Computed values

Crystal & System & Method & Remark & Result \\
\hline
pristine Cu(110) & reaction [C4H9S]* + HfCl4 → Cl* + [C4H9S]HfCl3 at a full inhibitor layer of butanethiol (bound by BuSH → C4H9S* + ½ H2; 5.6 per nm²), cell footprint 1.08 nm² & r2SCAN+rVV10 & not checked against measurements; from a constrained structure, not a true saddle; the top may be a constrained point on the way into the layer & energy of the transition state with respect to the separated reactants 1.09 eV \\
amorphous SiO2 with 4.1 OH per nm² & reaction [C2H3O2]* + RuCpEt(CO)2 → [C2H3O2]Ru(C5H5)Et(CO)* + CO (RuCpEt(CO)2 = dicarbonyl(cyclopentadienyl)(ethyl)ruthenium) at a full inhibitor layer of acetic acid (bound by AcOH + OH* → C2H3O2* + H2O; 3.4 per nm²), less one molecule per cell,, 1.45 nm² cell & r2SCAN+rVV10 & not checked against measurements; an unconfirmed saddle; one patch of a glass that a learned potential made; the slab has a lower form & energy of the transition state with respect to the separated reactants 1.79 eV; activation energy from the adsorbed state 2.53 eV \\
bare TiN(100) surface & reaction [C6H5N]H* + ZnEt2 → [C6H5N]ZnEt* + C2H6 (ZnEt2 = diethylzinc) at a full inhibitor layer of aniline (bound by aniline → C6H6N* + ½ H2; 4.5 per nm²), less one molecule per cell,, cell footprint 1.78 nm² & r2SCAN+rVV10 & not checked against measurements & energy of the transition state with respect to the separated reactants 0.69 eV; ΔE, separated reactants → separated products -1.46 eV \\
a-HfO$_2$ with a surface OH coverage of 6.7 per nm² & reaction O-H* + ZrCl4 → O-ZrCl3* + HCl at a full inhibitor layer of (dimethylamino)trimethylsilane (bound by SiMe3(NMe2) + H* → SiC3H9* + C2H7N; 2.5 per nm²), less one molecule per cell,, cell footprint 1.19 nm² & ωB97M-V//r2SCAN+rVV10 & not checked against measurements; one patch of a glass that a learned potential made & energy of the transition state with respect to the separated reactants -1.39 eV; activation energy from the adsorbed state 1.05 eV; ΔE$_{TS}$ = E$_{TS}$(with inhibitor) − E$_{TS}$(without inhibitor), best site on each surface 0.27 eV; reaction energy from the separated reactants to the adsorbed products -1.82 eV; ΔE, separated reactants → separated products -1.56 eV \\
pristine Ru(0001) & reaction Ru(EtCp)2 → C14H17Ru* + H* (by C-H scission; Ru(EtCp)2 = bis(ethylcyclopentadienyl)ruthenium) at a full inhibitor layer of octylphosphonic acid (bound by OctPO3H2 → PC8H18O3* + ½ H2; 5.7 per nm²), cell footprint 1.57 nm² & r2SCAN+rVV10 & not checked against measurements; a structure isn't fully relaxed; a surface atom is drawn up, over an unknown barrier; from a constrained structure, not a true saddle & energy of the transition state with respect to the separated reactants 12.02 eV; activation energy from the adsorbed state 12.49 eV; ΔE$_{TS}$ = E$_{TS}$(with inhibitor) − E$_{TS}$(without inhibitor), best site on each surface 14.31 eV \\
W(110) with a (2×1) overlayer of 0.5 ML O in threefold hollow sites & reaction Ru(EtCp)2 → C14H17Ru* + H* (by C-H scission, on the surface's metal atoms; Ru(EtCp)2 = bis(ethylcyclopentadienyl)ruthenium) at a full inhibitor layer of aniline (bound by aniline → C6H6N* + ½ H2; 3.5 per nm²), less one molecule per cell,, cell footprint 1.70 nm² & optB88-vdW//r2SCAN+rVV10 & not checked against measurements & energy of the transition state with respect to the separated reactants 0.08 eV; activation energy from the adsorbed state 1.46 eV; ΔE$_{TS}$ = E$_{TS}$(with inhibitor) − E$_{TS}$(without inhibitor), best site on each surface 0.48 eV; reaction energy from the separated reactants to the adsorbed products -0.86 eV \\